Calculations on the isolated neutral Mg–Nb diatomic system (lowest electronic state found, spin-unrestricted) with scalar-relativistic Hartree-Fock (remark: unlike r2SCAN's) yield a net number of unpaired spins (0.25 Å apart) of 3, a net number of unpaired spins (0.35 Å apart) of 3, a net number of unpaired spins (0.4 Å apart) of 3, a net number of unpaired spins (0.6 Å apart) of 3, a net number of unpaired spins (0.7 Å apart) of 3 and a net number of unpaired spins (1 Å apart) of 5.
With HSE06 ΔSCF on r2SCAN geometries, we obtain for an In atom (with a share of the trapped electrons; neighbours O at 2.16, 2.18, 2.18 and 2.59 Å; nearest metal Zn at 3.03 Å; 2.01 Å from the defect) at an O vacancy (charge 0; the missing O was bonded to 2 In and 1 Zn; nearest metals In at 2.0 Å, Zn at 2.1 Å, In at 2.6 Å, In at 2.7 Å and Ga at 3.4 Å) in In-Ga-Zn oxide (amorphous, 3:1:1 metal atomic ratio) (remark: not checked against measurements; a learned potential made the glass; it may ionize in a larger cell) a core-level In 3d binding-energy shift (relative to its element's mean in the defect-free film) of -0.90 eV.
With B2GP-PLYP-D3(BJ)//ωB97X-D3(BJ), we obtain for the gas-phase ion-pair formation e⁻ + Mo(vinyl)F5 → MoF5⁻ + C2H3⁺ + e⁻ (remark: not checked against measurements) a thermochemical threshold energy at 0 K of 6.81 eV.
With optB88-vdW//rev-vdW-DF2, we obtain for decomposition of adsorbed CHCHO to adsorbed HCO and adsorbed CH on the Pt(111) surface (remark: the same calculation in rev-vdW-DF2 missed its lab check) an activation barrier from the adsorbed reactant of 0.93 eV.
With transition-state theory on r2SCAN+rVV10, we obtain for the reaction O-H* + AlMe3 → O-AlMe2* + CH4 (AlMe3 = trimethylaluminium) on methylated amorphous SiO2 (a model of SiOCH), with 2.8 Si-CH3 and 1.4 OH per nm² (1.45 nm² cell, gas at 10 Pa) (remark: not checked against measurements; one patch of a glass that a learned potential made; the slab may have a lower form) a Arrhenius activation energy of desorption of the gaseous product (250 °C) of 0.07 eV, a log10 of the prefactor of desorption of the gaseous product in s⁻¹ (250 °C) of 13.4 and a log10 of the rate constant of desorption of the gaseous product in s⁻¹ (250 °C) of 12.7.
Calculations on CHOH* → HCO* + H* on Co/Si-terminated CoSi(100) with optB88-vdW//rev-vdW-DF2 (remark: not checked against measurements) yield a reaction energy (each species adsorbed separately) of -0.45 eV.
Calculations on V_O defect in the interface region of Si4O5N2 on Si(001) (1.9 Å into the amorphous Si4O5N2 from interface 1, total charge +1, reaction: Si-H-Si → Si-Si + H on a nearby anion) with r2SCAN meta-GGA (remark: one path at one site in one model; not checked against measurements) yield a forward barrier of 1.87 eV, a reverse barrier of 2.33 eV and a reaction energy (final less initial state) of -0.46 eV.
With HSE06 on r2SCAN geometries, we obtain for Ni diffusing by the vacancy mechanism in hexagonal TaN (P-6m2) (on N's site, paired with a vacancy of N) (remark: not checked against measurements; a hybrid on so coarse a k-mesh is unreliable in a metal; activation energies built on it missed their lab check) a migration barrier (within the (001) plane) of 3.56 eV.
Calculations on a Si atom (bonded to O and 3 C) of intact adsorbed SiMe3(OH) on bare Si(100), with buckled dimers (p(2×2)) (coverage 0.85 per nm²) with r2SCAN ΔSCF on r2SCAN+rVV10 geometries (remark: its lab check passed, but had no case like this; at best metastable, as a reacted form is lower) yield a core-level Si 2p3/2 binding energy (from the vacuum level of the adsorbate-free surface, calibrated to one measured line) of 107.08 eV, a core-level Si 2p3/2 binding-energy shift (relative to the substrate's own line) of 2.84 eV, an initial-state part of the Si 2p3/2 shift (relative to the substrate's own line) of 1.02 eV and a final-state (screening) part of the Si 2p3/2 shift (relative to the substrate's own line) of 1.82 eV.
Calculations on adsorbed O2 on Si-terminated Mo5Si3(110) with detailed balance with unit sticking on RPBE//rev-vdW-DF2 (remark: the same calculation in rev-vdW-DF2 missed its lab check on binding energies; some starts fell apart, so it may be short-lived) yield a log10 of the desorption rate constant in s⁻¹ (200 °C) of -6.3, a log10 of the desorption rate constant in s⁻¹ (300 °C) of -2.3 and a log10 of the desorption rate constant in s⁻¹ (400 °C) of 0.4.
Calculations on an adlayer of CH3O on the Si termination of TaSi2(10-12) (1.53 nm² cell) with optB88-vdW//rev-vdW-DF2 (remark: not checked against measurements) yield a mean formation energy per adsorbate (0.7 per nm², against CH4(g), H2O(g) and H2(g)) of -0.29 eV, a mean formation energy per adsorbate (2.6 per nm², against CH4(g), H2O(g) and H2(g)) of -0.20 eV, a mean formation energy per adsorbate (3.9 per nm², against CH4(g), H2O(g) and H2(g)) of -0.17 eV, a mean formation energy per adsorbate (5.2 per nm², against CH4(g), H2O(g) and H2(g)) of -0.17 eV and a mean formation energy per adsorbate (6.5 per nm², against CH4(g), H2O(g) and H2(g)) of -0.12 eV.
Calculations on LuCu2 (Imma) (r2SCAN structure, axes a < b < c) with DFT (PBEsol) yield a ballistic conductance per area (across the (111) plane) of 0.689 ×10¹⁵ S/m².